DFT results

With r2SCAN ΔSCF on r2SCAN+rVV10 geometries, we obtain for a C atom (in C7H7O; bonded to 3 C) of reacted benzaldehyde (turned into C7H7O (with H from the slab, on Si)) on Si0.5Ge0.5(100)-(2×1), with one H on each dimer atom (coverage 0.82 per nm²) (remark: its lab check passed, but had no case like this; one random arrangement of the alloy; other products may be lower) a core-level C 1s binding energy (from the vacuum level of the adsorbate-free surface, calibrated to one measured line) of 289.38 eV.

With DFT (PBEsol), we obtain for As3 W2 [No. 12] (r2SCAN structure, axes b < c < a) a mean Fermi velocity of 3.48 ×10⁵ m/s.

With r2SCAN+rVV10, we obtain for the (010) face of orthorhombic NiSi (Pnma, b shortest), initially bare, with chlorine adsorbed at an areal density of 14.2 atoms nm⁻² (1.13 nm² cell) (remark: a rebuilt layer, which a real surface needn't reach; from a provisional projection; the starting surface has a lower form) a mean ICOHP of the intact back bonds to Si before the modification (surface Ni bonded to 1 Cl of the added atoms) of -1.99 eV and a mean ICOHP of the intact back bonds to Si after the modification (surface Ni bonded to 1 Cl of the added atoms) of -2.07 eV.

Calculations on wz-GaN with a cation-site Y concentration of 16.7% ((0001) film at +1% biaxial strain, one quasi-random Ga40Y8N48 cell) with r2SCAN+rVV10 (remark: this method missed its lab check) yield an optical permittivity perpendicular to c of 5.82 and an optical permittivity along c of 5.87.

With DFT (r2SCAN), we obtain for Ir<sub>Si</sub> in low quartz (silica) (net spin 1 μB at charge +2 and 0 μB at charge +1) (remark: one charge would lose its carrier to a band; such barriers missed their lab check, and real ones can be far lower) a classical capture barrier from the configuration-coordinate curves (hole capture at charge +1) of 0.44 eV.

Calculations on the gas-phase dissociative electron attachment e⁻ + MgCl(SMe) → Mg(SMe) + Cl⁻ with r2SCAN-D4//ωB97X-D3(BJ) (remark: not checked against measurements) yield a thermochemical threshold energy at 0 K of 1.14 eV.

With HSE06 on r2SCAN+rVV10 geometries, we obtain for silicon-doped ZrO<sub>2</sub>, monoclinic P21/c polymorph, 6.25% cation-site doping (clamped to the polar phase's (001) plane at -2% biaxial strain, in its own lowest orientation, one quasi-random Zr30Si2O64 cell) (remark: not checked against measurements; the monoclinic phase is strongly distorted) a highest filled level relative to the polar Pca21 film's (aligned at the anions) of -0.24 eV and a lowest empty level relative to the polar Pca21 film's (aligned at the anions) of 0.08 eV.

Calculations on the gas-phase reaction WO2F → WOF + O with a collision-limit estimate on CCSD(T)//PBE0-D3(BJ) with Lindemann falloff (remark: not checked against measurements) yield a log10 of an upper bound on the rate constant in s⁻¹ (300 °C, in 100 Pa of N2) of -48.0.

With rev-vdW-DF2, we obtain for the dissociation of adsorbed N<sub>2</sub>H<sub>4</sub> into 2 adsorbed NH<sub>2</sub> on Rh(111) with 4.0 preadsorbed NH per nm² (1.01 nm² cell) (remark: this method missed its lab check on clean surfaces' barriers) an activation barrier from the adsorbed reactant of 0.43 eV, a reverse activation barrier from the separately adsorbed products of 1.61 eV and an energy of the transition state less that on the clean surface, both relative to the gas of 0.40 eV.

With HSE06 (relaxed in HSE06), we obtain for O at an interstitial site in amorphous In-Ga oxide (In:Ga = 2:1 at. ratio) (mean over sites, Fermi level at the conduction band minimum, against ½O2) (remark: a learned potential made the glass; not checked against measurements, and a related check on crystals missed) a formation energy (charge 0) of 1.00 eV, a formation energy (charge -1) of 0.69 eV and a formation energy (charge -2) of -0.61 eV.

Calculations on an F atom (bonded to C; 2.2 Å above the adsorbate-free surface's top heavy atom; one of 3 alike) of intact adsorbed hexafluoroacetylacetone (enol) on Si<sub>3</sub>N<sub>4</sub>(0001) (β phase, NH<sub>2</sub>: 6.0 nm⁻², NH: 6.0 nm⁻²) (coverage 0.67 per nm²) with r2SCAN ΔSCF on r2SCAN+rVV10 geometries (remark: not checked against measurements; at best metastable, as a reacted form is lower) yield a core-level F 1s binding-energy shift (relative to F bonded to C in gaseous Hhfac, 1.35 Å from its heavy neighbour) of -3.16 eV, an initial-state part of the F 1s shift (relative to F bonded to C in gaseous Hhfac, 1.35 Å from its heavy neighbour) of -2.16 eV and a final-state (screening) part of the F 1s shift (relative to F bonded to C in gaseous Hhfac, 1.35 Å from its heavy neighbour) of -1.00 eV.

With DFT (r2SCAN), we obtain for the APB on (112) in indium antimonide (InSb) [No. 216] (after sliding sideways from the ideal structure, mean of two inequivalent boundaries) an expansion normal to the fault of 0.055 Å.

With DFT-LDA, we obtain for wurtzite Al<sub>0.75</sub>Sc<sub>0.25</sub>N with Zn on 8.33% of the cation sites and O on 8.33% of the anion sites (stress-free, one quasi-random Al32Sc12Zn4N44O4 cell) a static permittivity perpendicular to c (at fixed strain) of 9.57 and a static permittivity along c (at fixed strain) of 13.24.

Calculations on the reaction Al* + F* + Zn(C2H5)2(g) → Al(C2H5)* + ZnF(C2H5)(g) at a top Al atom (originally bonded to 3 O and 3 F) on fluorinated α-Al<sub>2</sub>O<sub>3</sub>(0001) with 15.3 F/nm² (1.37 nm² cell) with ωB97M-V//r2SCAN+rVV10 (remark: not checked against measurements) yield a reaction energy of the ligand's uptake of 1.88 eV.

Calculations on the elementary step star-C4(ads) → CCC(ads) + C(ads) on Ru(10-15) (star-C4: three bare carbon atoms around a fourth) with harmonic transition-state theory on rev-vdW-DF2 (remark: this method missed its lab check on barriers) yield a log10 of the forward rate constant in s⁻¹ (200 °C) of 9.5, a log10 of the forward rate constant in s⁻¹ (300 °C) of 10.2, a log10 of the forward rate constant in s⁻¹ (400 °C) of 10.7 and a log10 of the backward rate constant in s⁻¹ (300 °C, per site at unit coverages) of -0.4.

Calculations on the reaction RhH(PF3)4* → Rh(PF3)4* + H* on Al/Rh-terminated RhAl(110) with optB88-vdW//rev-vdW-DF2 (remark: this method puts whole depositions too far uphill) yield a reaction energy (each species adsorbed separately) of -1.25 eV.

With r2SCAN+SOC, we obtain for B2 Lu1 Ru3 [No. 191] (remark: not checked against measurements; the lattice has imaginary phonons at 295 K in one or more functionals) a ballistic conductance per area (across the (0001) plane) of 0.773 ×10¹⁵ S/m², a ballistic conductance per area (across the (10-10) plane) of 0.561 ×10¹⁵ S/m², a ballistic conductance per area (across the (11-20) plane) of 0.562 ×10¹⁵ S/m², a ballistic conductance per area (across the (10-11) plane) of 0.725 ×10¹⁵ S/m² and a ballistic conductance per area (mean over all planes) of 0.651 ×10¹⁵ S/m².

Calculations on a free-standing 1.93 nm thick (001) film of Al3Ti [I4/mmm] (D022 structure, 9 atomic layers, both faces Al-terminated) with DFT (r2SCAN) yield a density of states at the Fermi level of 0.356 states/(eV atom).

Calculations on the reaction 1/2 H2(g) → H(surface) on bare AlN(10-10) following hydrogen adsorption, 6.5 × 10¹⁴ cm⁻² H added (0.93 nm² cell) with rev-vdW-DF2//r2SCAN+rVV10 (remark: not checked against measurements) yield a mean reaction energy (from zero up to this coverage) of -0.81 eV and a mean reaction energy (from 4.3 per nm² up to this coverage) of -0.69 eV.

Calculations on an orthorhombic (Pca2_1) Hf<sub>0.5</sub>Zr<sub>0.5</sub>O<sub>2</sub>(001) ferroelectric capacitor with Cu(110) electrodes at zero bias (8 cation planes thick, ordered alloy, fcc Cu strained to fit the film, abrupt single-domain model, polarization counted from cubic fluorite) with LDA on r2SCAN+rVV10 geometries (remark: the same calculation in HSE06 missed its lab check) yield an electron barrier (interface that the polarization points away from) of 1.63 eV, an electron barrier (interface that the polarization points toward) of 1.71 eV, a hole barrier (interface that the polarization points away from) of 2.35 eV and a hole barrier (interface that the polarization points toward) of 2.27 eV.

With scalar-relativistic CCSD(T), we obtain for an isolated pair of neutral N and Mn atoms (lowest electronic state found, relative to the separate atoms) (remark: not checked against measurements) an interaction energy (0.125 Å apart) of 8683.4 eV, an interaction energy (0.15 Å apart) of 6329.7 eV, an interaction energy (0.2 Å apart) of 3628.6 eV, an interaction energy (0.25 Å apart) of 2239.1 eV, an interaction energy (0.3 Å apart) of 1472.2 eV and an interaction energy (0.35 Å apart) of 1021.1 eV.

Calculations on decomposition of adsorbed AlH<sub>2</sub>(CH<sub>2</sub>CHCH<sub>2</sub>) to adsorbed AlH<sub>2</sub> and adsorbed CH<sub>2</sub>CHCH<sub>2</sub> on Al/Ir-terminated IrAl(110) with optB88-vdW//rev-vdW-DF2 (remark: the same calculation in rev-vdW-DF2 missed its lab check; a bond is so stretched that an adsorbate may be little more than its pieces; the barrier may be far too high, as the path may not begin at the reactant's lowest pose; an earlier saddle may be higher) yield an activation barrier from the adsorbed reactant of 1.30 eV.

Calculations on gaseous RuBr2(CO)3 (name: dibromotricarbonylruthenium) with ωB97M-V//ωB97X-D3(BJ) (remark: not checked against measurements) yield a vertical ionization energy of 9.27 eV, an adiabatic ionization energy of 8.83 eV, a vertical electron affinity of 2.39 eV, an adiabatic electron affinity of 2.84 eV and an anion vertical detachment energy of 3.21 eV.

Calculations on Al<sub>La</sub> in hexagonal lanthanum oxide [No. 164] (charge +1, spin 1/2, about Cs symmetry, nucleus: La with 7 O at 2.34 to 2.80 Å, 2.8 Å from the atom with the most spin, mean of 2 alike) with DD-PBE0 on HSE06 geometries (remark: the isotropic part lacks core polarization) yield an isotropic ¹³⁹La hyperfine coupling a of -10.3 MHz and an axial ¹³⁹La hyperfine coupling b (A∥ = a + 2b) of -1.00 MHz.

Calculations on the F<sub>O</sub>-Vac<sub>O</sub> associate in zircon-type hafnium silicate (charge +1) with DFT (r2SCAN) (remark: such values missed their lab check, which had only other elements) yield an initial-state Hf 4f binding-energy shift from the perfect crystal (one atom 3.1 Å from the defect's centre, the lower in value of 2 sorts there) of 0.23 eV, an initial-state Hf 4f binding-energy shift from the perfect crystal (one atom 3.1 Å from the defect's centre, the higher in value of 2 sorts there) of 0.48 eV, an initial-state Hf 4f binding-energy shift from the perfect crystal (one atom 3.2 Å from the defect's centre) of 0.44 eV and an initial-state Hf 4f binding-energy shift from the perfect crystal (one atom 3.3 Å from the defect's centre) of 0.53 eV.

With B2GP-PLYP-D3(BJ)//ωB97X-D3(BJ), we obtain for the gas-phase electron-impact dissociative ionization e + PtS<sub>2</sub> → PtS⁺ + S + 2e (remark: not checked against measurements) a thermochemical threshold energy at 0 K of 12.71 eV.

With RPBE on r2SCAN geometries, we obtain for copper diffusion via vacancies in ditantalum nitride (Ta<sub>2</sub>N) [No. 162] (on Ta's site, paired with a vacancy of Ta) (remark: not checked against measurements) a solute-vacancy binding energy (positive if they attract) of 0.13 eV.

With ωB97X-D3(BJ), we obtain for vapor-phase SiF<sub>2</sub> insertion into a bond of SiCl<sub>4</sub> producing SiCl<sub>3</sub>SiClF<sub>2</sub> a Hirshfeld charge on the less positive Si at the reaction site in the product of 0.26 e and a Hirshfeld charge on the more positive Si at the reaction site in the product of 0.40 e.

Calculations on an O atom (bonded to 3 In and 1 Zn at 1.94 to 2.20 Å) in amorphous In-Ga-Zn oxide (In:Ga:Zn = 5:1:6) (defect-free, quenched sample 1) with r2SCAN with semicore states (remark: such values missed their lab check; a learned potential made the glass) yield a quadrupole coupling C_Q of ¹⁷O of 2.82 MHz.

With optB88-vdW//rev-vdW-DF2, we obtain for the reaction N2H4* → 2 NH2* on Mo(110) precovered with 3.6 Br per nm² (1.12 nm² cell) (remark: the same calculation in rev-vdW-DF2 missed its lab check on clean surfaces' barriers) an activation barrier from the adsorbed reactant of 0.27 eV, a reverse activation barrier from the separately adsorbed products of 2.88 eV and an energy of the transition state less that on the clean surface, both relative to the gas of -0.01 eV.

Calculations on W<sub>Al</sub> in scandium trialuminide (Al<sub>3</sub>Sc) [No. 221] with DFT (PBEsol) (remark: not checked against measurements) yield a formation energy relative to that of W's most stable site (extreme Al-rich limit, where a native defect costs no energy) of 1.57 eV, a formation energy relative to that of W's most stable site (extreme Sc-rich limit, where a native defect costs no energy) of 0.00 eV and a formation energy relative to that of W's most stable site (chemical potentials midway between their two extremes) of 0.00 eV.

Calculations on substitutional La at the Hf site in an amorphous HfO<sub>2</sub> stack between TiN(001) electrodes with 5.2 extra O/nm² (2.9 Å from the electrode's outer plane at interface 1, at a site bonded to 1 N + 7 O, 8.6×10¹³ per cm²) with DFT (PBEsol) (remark: one site in one model; includes a wider rearrangement of the stack; not checked against measurements) yield a formation energy at the electrode's Fermi level (against double hcp La and hcp Hf) of -0.11 eV.